DFT results

Formula & System & Functional & Remark & Mean energy of the third-lowest majority-spin Mo d level in the conduction band (above the valence band edge) [eV] & Bottom of the third-lowest majority-spin Mo d level in the conduction band (above the valence band edge) [eV] & Top of the third-lowest majority-spin Mo d level in the conduction band (above the valence band edge) [eV] & Filling of the third-lowest majority-spin Mo d level in the conduction band [%] & Share on Mo of the third-lowest majority-spin Mo d level in the conduction band [%] \\
\hline
Mo-doped MgZnO$_{2}$ (Pmc2₁) with 3.12% of the Zn sites replaced by Mo (6.6×10²⁰ cm⁻³) & ordered alloy, periodic array of neutral dopants, at the undoped r2SCAN lattice, site symmetry 1, no spin-orbit coupling & DFT (r2SCAN) & not checked against measurements; another form is close in energy, and other methods may prefer it & 4.80 & 4.42 & 5.05 & 0.0 & 35 \\